Simulation summary

## Ge$_3$NTi$_5$ (P6$_3$/mcm, No. 193), neutral N on the Ge site, 36-atom cell
r2SCAN+D3(BJ)-ATM results
electronic density of states near the Fermi level (within about 0.4 eV): 0.559 states/eV per atom

## Hf$_2$Sb$_3$Sn (P$\bar{4}$m2, No. 115)
SCAN results
electronic density of states near the Fermi level (within about 0.4 eV): 0.338 states/eV per atom

## 2H-TaSe2 (P63/mmc), Nb substituting for Ta, 1 in 8
r2SCAN+D3(BJ) results
remark: doubtful: the cells may differ in a second way, such as a distortion that only some of them made, so their differences needn't come from the stated change
electronic density of states near the Fermi level (within about 0.4 eV): 0.569 states/eV per atom

## MoN (P6$_3$/mmc, No. 194), Sr incorporated on the Mo sublattice (site 1 of 2), 1 in 16
vdW-DF-cx results
electronic density of states near the Fermi level (within about 0.4 eV): 0.400 states/eV per atom

## AuCoLa$_6$Rh$_2$ (R3, No. 146)
TM results
electronic density of states near the Fermi level (within about 0.4 eV): 0.880 states/eV per atom

## CaPd$_9$Zr$_2$ (P4/mmm, No. 123), neutral vacant Pd site (site 3 of 4), 24-atom cell
HSE results
electronic density of states near the Fermi level (within about 0.4 eV): 0.218 states/eV per atom

## Ag$_5$Al$_2$ (P$\bar{1}$, No. 2), In incorporated on the Al sublattice, 1 in 8
HSE results
electronic density of states near the Fermi level (within about 0.4 eV): 0.241 states/eV per atom

## AuCu3Al2 (I41/amd)
GGA-PBEsol results
electronic density of states near the Fermi level (within about 0.4 eV): 0.223 states/eV per atom
G$_{VRH}$: 59.54 GPa
VRH Young's modulus: 157.6 GPa
C$_{11}$: 188.7 GPa
C$_{12}$: 145.2 GPa
C$_{13}$: 112.0 GPa

## Co$_3$CuNi$_2$S$_8$ (R3m, No. 160)
LDA results
electronic density of states near the Fermi level (within about 0.4 eV): 0.494 states/eV per atom

## Ga$_3$GeSr$_4$ (Pmm2, No. 25), neutral O interstitial, 32-atom cell
GGA-PBEsol results
electronic density of states near the Fermi level (within about 0.4 eV): 0.619 states/eV per atom

## Ta4CoP (P4/mcc), As substituting for P, 1 in 4
r2SCAN+rVV10 results
electronic density of states near the Fermi level (within about 0.4 eV): 0.621 states/eV per atom

## Cu$_8$P (I4/mmm, No. 139), neutral vacant Cu site (next to 11 Cu and 1 P), 27-atom cell
r²SCAN results
electronic density of states near the Fermi level (within about 0.4 eV): 0.316 states/eV per atom

## C$_5$MoTi$_2$Zr$_2$ (R3m, No. 160), neutral Zr on the Mo site, 40-atom cell
SG4 results
electronic density of states near the Fermi level (within about 0.4 eV): 0.251 states/eV per atom

## GaLa$_5$Se$_4$ (I4/m, No. 87), N incorporated on the Se sublattice, 1 in 12
rev-vdW-DF2 results
electronic density of states near the Fermi level (within about 0.4 eV): 0.409 states/eV per atom

## La$_3$SrZn$_2$ (P4/mmm, No. 123)
GGA-PBEsol results
electronic density of states near the Fermi level (within about 0.4 eV): 1.163 states/eV per atom

## Co$_2$Fe$_6$NiPt (P4mm, No. 99)
GGA-PBEsol results
electronic density of states near the Fermi level (within about 0.4 eV): 0.903 states/eV per atom
spin polarization near E$_F$: -43.00 %
G$_{VRH}$: 86.81 GPa
VRH Young's modulus: 229.2 GPa
C$_{11}$: 301.3 GPa
C$_{12}$: 146.1 GPa

## Mg2Si (Pnma), Al substituting for Si, 1 in 16
LDA results
electronic density of states near the Fermi level (within about 0.4 eV): 0.267 states/eV per atom

## TiAlN (I-4m2), neutral Ti vacancy, 30-atom cell
HSE results
remark: doubtful: the average over energy may be far from the value at the Fermi level itself, and can even change the other way
electronic density of states near the Fermi level (within about 0.4 eV): 0.343 states/eV per atom

## SnGe4Si (Pm), Sb substituting for Sn (next to 3 Ge and 1 Si), 1 in 4
GGA-PBEsol results
electronic density of states near the Fermi level (within about 0.4 eV): 0.190 states/eV per atom

## CaSe$_8$Y$_6$ (Fm$\bar{3}$m, No. 225)
MS0 results
remark: doubtful
electronic density of states near the Fermi level (within about 0.4 eV): 0.390 states/eV per atom

## Nb2Ni9Cu (P4/mmm), W substituting for Nb, 1 in 8
mBEEF results
electronic density of states near the Fermi level (within about 0.4 eV): 0.644 states/eV per atom

## MgPd$_5$Te (P4/mmm, No. 123), Se incorporated on the Te sublattice, 1 in 4
HSE results
electronic density of states near the Fermi level (within about 0.4 eV): 0.223 states/eV per atom

## Rh$_3$Ru$_4$ (P6$_3$/m, No. 176), neutral vacant Rh site, 28-atom cell
LDA results
electronic density of states near the Fermi level (within about 0.4 eV): 1.047 states/eV per atom

## Mg6Pt5Au (P2/m)
r²SCAN results
electronic density of states near the Fermi level (within about 0.4 eV): 0.228 states/eV per atom

## ordered Hf$_{0.5}$Zr$_{0.5}$As$_{0.5}$P$_{0.5}$ (P6$_3$mc, No. 186)
WC results
electronic density of states near the Fermi level (within about 0.4 eV): 0.273 states/eV per atom

## CGeSi$_3$ (R$\bar{3}$m, No. 166), neutral Ge on the Si site (site 1 of 3), 40-atom cell
MS0 results
electronic density of states near the Fermi level (within about 0.4 eV): 0.042 states/eV per atom

## Fe$_5$Ga$_7$Sc (Imm2, No. 44), neutral Fe on the Ga site (next to 4 Fe, 9 Ga and 1 Sc), 26-atom cell
GGA-PBEsol results
remark: doubtful: it relaxed to a cell whose proportions differ from the given one's by over 8%
electronic density of states near the Fermi level (within about 0.4 eV): 0.651 states/eV per atom
spin polarization near E$_F$: -18.49 %
net spin magnetisation per cell: 18.82 μB
maximum local spin moment: 2.491 μB

## CaCu$_3$ (R$\bar{3}$m, No. 166), Hf incorporated on the Ca sublattice, 1 in 8
r²SCAN results
electronic density of states near the Fermi level (within about 0.4 eV): 0.403 states/eV per atom

## AlCaGaIr (R3m, No. 160), neutral vacant Ga site, 52-atom cell
GGA-PBEsol results
electronic density of states near the Fermi level (within about 0.4 eV): 0.441 states/eV per atom

## AgAu$_4$Ga$_3$Sr$_2$ (C222, No. 21)
HISS results
electronic density of states near the Fermi level (within about 0.4 eV): 0.355 states/eV per atom

## TaRh7 (Fm-3m)
r2SCAN+D3(BJ)-ATM results
electronic density of states near the Fermi level (within about 0.4 eV): 0.991 states/eV per atom

## In$_2$Ni$_6$SbSn$_3$ (Pmm2, No. 25)
LDA results
electronic density of states near the Fermi level (within about 0.4 eV): 0.554 states/eV per atom